1. Rb₂Ca₂Si₃O₉ (Pc): DFT (r2SCAN) maximum Pockels coefficient r_max 1.59 pm/V, largest EO figure of merit n³r 6.19 pm/V, maximum n³r/ε with ε along the applied field 0.86 pm/V
2. CuGa₅S₈ (C2): DFT (r2SCAN) maximum Pockels coefficient r_max 2.81 pm/V, largest EO figure of merit n³r 43.1 pm/V, maximum n³r/ε with ε along the applied field 4.63 pm/V
3. GaPO₂S₂ (C2): DFT (r2SCAN) maximum Pockels coefficient r_max 3.39 pm/V, largest EO figure of merit n³r 22.8 pm/V, maximum n³r/ε with ε along the applied field 3.44 pm/V
4. Cu2Al2Te3S (C2): r2SCAN and r2SCAN+rVV10 maximum Pockels coefficient r_max 2.25 pm/V, largest EO figure of merit n³r 51.6 pm/V, maximum n³r/ε with ε along the applied field 5.17 pm/V
5. LaTaN₃ (Cm): DFT (r2SCAN) maximum Pockels coefficient r_max 9.96 pm/V, largest EO figure of merit n³r 273 pm/V, maximum n³r/ε with ε along the applied field 7.46 pm/V
6. Cu₂ZnSiSe₃S (Cm): DFT (r2SCAN) maximum Pockels coefficient r_max 1.94 pm/V, largest EO figure of merit n³r 43.9 pm/V, maximum n³r/ε with ε along the applied field 4.25 pm/V
7. Nd(HCO₂)₃ (R3m): DFT (r2SCAN) maximum Pockels coefficient r_max 3.60 pm/V, largest EO figure of merit n³r 18.1 pm/V, maximum n³r/ε with ε along the applied field 2.49 pm/V
8. C₆H₁₅BrN₃NaO₃ (P31c): r2SCAN and r2SCAN+rVV10 maximum Pockels coefficient r_max 0.38 pm/V, largest EO figure of merit n³r 1.67 pm/V, maximum n³r/ε with ε along the applied field 0.41 pm/V
9. Sr₄OBr₆ (P6₃mc): r2SCAN and r2SCAN+rVV10 maximum Pockels coefficient r_max 0.61 pm/V, largest EO figure of merit n³r 3.66 pm/V, maximum n³r/ε with ε along the applied field 0.45 pm/V
10. Ca₃ZnO₄ (Pmn2₁): DFT (r2SCAN) maximum Pockels coefficient r_max 3.26 pm/V, largest EO figure of merit n³r 20.5 pm/V, maximum n³r/ε with ε along the applied field 1.42 pm/V
11. 3R-MoTe2 (R3m): r2SCAN and r2SCAN+rVV10 maximum Pockels coefficient r_max 2.83 pm/V, largest EO figure of merit n³r 71.5 pm/V, maximum n³r/ε with ε along the applied field 8.12 pm/V
12. InNb₃(PO₄)₆ (R3): DFT (r2SCAN) maximum Pockels coefficient r_max 2.33 pm/V, largest EO figure of merit n³r 13.2 pm/V, maximum n³r/ε with ε along the applied field 1.24 pm/V
13. PtAsP (P2₁3): DFT (r2SCAN) maximum Pockels coefficient r_max 0.30 pm/V, largest EO figure of merit n³r 26.1 pm/V, maximum n³r/ε with ε along the applied field 1.13 pm/V, refraction index 4.448
14. CaLa₂HfO₆ (R3): DFT (r2SCAN) maximum Pockels coefficient r_max 4.36 pm/V, largest EO figure of merit n³r 38.1 pm/V, maximum n³r/ε with ε along the applied field 1.71 pm/V
15. TiGeO₄ (I4̄m2): DFT (r2SCAN) maximum Pockels coefficient r_max 7.95 pm/V, largest EO figure of merit n³r 85.5 pm/V, maximum n³r/ε with ε along the applied field 4.97 pm/V
16. P₂TeS₆ (R3): r2SCAN and r2SCAN+rVV10 maximum Pockels coefficient r_max 5.70 pm/V, largest EO figure of merit n³r 129 pm/V, maximum n³r/ε with ε along the applied field 7.22 pm/V
17. MgTiRhAl (F4̄3m): DFT (r2SCAN) maximum Pockels coefficient r_max 0.80 pm/V, largest EO figure of merit n³r 79.7 pm/V, maximum n³r/ε with ε along the applied field 2.00 pm/V, refraction index 4.641
18. Zr₂Pt₂AlSb (I4̄2d): DFT (r2SCAN) maximum Pockels coefficient r_max 0.27 pm/V, largest EO figure of merit n³r 17.1 pm/V, maximum n³r/ε with ε along the applied field 0.84 pm/V
19. Ca₂BiVO₆ (Cmc2₁): DFT (r2SCAN) maximum Pockels coefficient r_max 2.23 pm/V, largest EO figure of merit n³r 15.3 pm/V, maximum n³r/ε with ε along the applied field 0.97 pm/V
20. Ag2TeSeS2 (Cc): r2SCAN and r2SCAN+rVV10 maximum Pockels coefficient r_max 15.9 pm/V, largest EO figure of merit n³r 435 pm/V, maximum n³r/ε with ε along the applied field 33.3 pm/V
21. Ca₂MgWN₄ (Pmn2₁): DFT (r2SCAN) maximum Pockels coefficient r_max 1.20 pm/V, largest EO figure of merit n³r 12.3 pm/V, maximum n³r/ε with ε along the applied field 1.15 pm/V
22. MgZrWO6 (P42nm): DFT (r2SCAN) maximum Pockels coefficient r_max 8.56 pm/V, largest EO figure of merit n³r 97.8 pm/V, maximum n³r/ε with ε along the applied field 3.22 pm/V
23. Zn₂In₂O₅ (P6₃/mmc): DFT (r2SCAN) maximum Pockels coefficient r_max 0.00 pm/V, largest EO figure of merit n³r 0.00 pm/V, maximum n³r/ε with ε along the applied field 0.00 pm/V
24. Cu2InAlTe4 (I-4): r2SCAN and r2SCAN+rVV10 maximum Pockels coefficient r_max 5.12 pm/V, largest EO figure of merit n³r 159 pm/V, maximum n³r/ε with ε along the applied field 13.5 pm/V
25. Mg₃Ti₂O₇ (Cmc2₁): DFT (r2SCAN) maximum Pockels coefficient r_max 28.9 pm/V, largest EO figure of merit n³r 298 pm/V, maximum n³r/ε with ε along the applied field 7.68 pm/V
26. BaCa(CO3)2 (P321): DFT (r2SCAN) maximum Pockels coefficient r_max 0.54 pm/V, largest EO figure of merit n³r 2.56 pm/V, maximum n³r/ε with ε along the applied field 0.33 pm/V
27. BiScO₃ (R3m): DFT (r2SCAN) maximum Pockels coefficient r_max 7.68 pm/V, largest EO figure of merit n³r 78.0 pm/V, maximum n³r/ε with ε along the applied field 6.66 pm/V
28. ZnBeS₂ (Pmc2₁): DFT (r2SCAN) maximum Pockels coefficient r_max 0.89 pm/V, largest EO figure of merit n³r 10.8 pm/V, maximum n³r/ε with ε along the applied field 1.32 pm/V
29. CsTaB₂O₆ (Pmn2₁): DFT (r2SCAN) maximum Pockels coefficient r_max 1.97 pm/V, largest EO figure of merit n³r 11.5 pm/V, maximum n³r/ε with ε along the applied field 1.05 pm/V
30. Sr7H12Cl2 (P-6): DFT (r2SCAN) maximum Pockels coefficient r_max 0.22 pm/V, largest EO figure of merit n³r 1.55 pm/V, maximum n³r/ε with ε along the applied field 0.17 pm/V
31. Ba₂In₂O₅ (Pmm2): DFT (r2SCAN) maximum Pockels coefficient r_max 3.95 pm/V, largest EO figure of merit n³r 39.2 pm/V, maximum n³r/ε with ε along the applied field 2.25 pm/V
32. Mg2CdZnS4 (I-42m): DFT (r2SCAN) maximum Pockels coefficient r_max 1.45 pm/V, largest EO figure of merit n³r 14.1 pm/V, maximum n³r/ε with ε along the applied field 1.89 pm/V